Simulation summary

According to r2SCAN meta-GGA, LaAgOS in P4/nmm has a percent change in lattice parameter a per 1% change in volume of 0.23 and a percent change in lattice parameter c per 1% change in volume of 0.54.
According to r2SCAN meta-GGA, BiCuOTe (bismuth copper oxytelluride) in P4/nmm has a percent change in lattice parameter a per 1% change in volume of 0.27 and a percent change in lattice parameter c per 1% change in volume of 0.47.
According to r2SCAN meta-GGA, beta-tantalum oxynitride in P21/c has a percent change in lattice parameter a per 1% change in volume of 0.39, an axial strain εb (%) at a volume strain of 1% of 0.26 and a percent change in lattice parameter c per 1% change in volume of 0.36.
At the r2SCAN meta-GGA level, Ag2FeSnS4 in I-42m shows a percent change in lattice parameter a per 1% change in volume of 0.35 and a percent change in lattice parameter c per 1% change in volume of 0.30.
At the r2SCAN meta-GGA level, LiTaO3 (lithium tantalate) in Pnma shows a percent change in lattice parameter a per 1% change in volume of 0.07, an axial strain εb (%) at a volume strain of 1% of 0.88 and a percent change in lattice parameter c per 1% change in volume of 0.06.
According to r2SCAN meta-GGA, TaVO5 in Pnma has a percent change in lattice parameter a per 1% change in volume of 0.31, an axial strain εb (%) at a volume strain of 1% of 0.27 and a percent change in lattice parameter c per 1% change in volume of 0.42.
According to r2SCAN+rVV10, alpha-tin selenide has a percent change in lattice parameter a per 1% change in volume of 0.33, an axial strain εb (%) at a volume strain of 1% of 0.08 and a percent change in lattice parameter c per 1% change in volume of 0.60.
According to r2SCAN meta-GGA, Sc3CuO in Cmcm has a percent change in lattice parameter a per 1% change in volume of 0.29, an axial strain εb (%) at a volume strain of 1% of 0.40 and a percent change in lattice parameter c per 1% change in volume of 0.31.